Simulation summary

gas-phase reaction WCl5 + Si(OOH)(OSiH3)3 → W(OOSi(OSiH3)3)Cl4 + HCl, second reactant: a molecular model of a hydroperoxide; surface modeled: silica by ωB97M-V//ωB97X-D3(BJ) (remark: not checked against measurements; the new group bends back onto the metal, which a surface may not allow; strong spin-orbit coupling is left out) -> enthalpy change of the reaction at 298 K -39.2 kJ mol⁻¹, Gibbs free energy change for the reaction at 100 °C and 1 bar -16.8 kJ mol⁻¹, Gibbs free energy change for the reaction at 200 °C and 1 bar -10.8 kJ mol⁻¹, Gibbs free energy change for the reaction at 300 °C and 1 bar -5.0 kJ mol⁻¹, Gibbs free energy change for the reaction at 400 °C and 1 bar 0.8 kJ mol⁻¹